Computed values

According to r2SCAN on HSE06 geometries, a Mg–C defect pair (Mg_Al–C_N) in wurtzite AlN (space group P63mc) (-1 charge state, S = 1/2, near-C3v symmetry) has a net spin magnetization summed over all Al sites of 0.04 electrons, a net spin magnetization summed over all C sites of 0.67 electrons, a net spin magnetization summed over all Mg sites of 0.08 electrons and a net spin magnetization summed over all N sites of 0.21 electrons.